When KHgSbTe3 (Cmc2_1) is calculated with r2SCAN+rVV10, the potassium electric field gradient (EFG) asymmetry parameter is 0.24, the electric field gradient V_zz at Hg is -11.9 ×10²¹ V/m² and the mercury electric field gradient (EFG) asymmetry parameter is 0.84.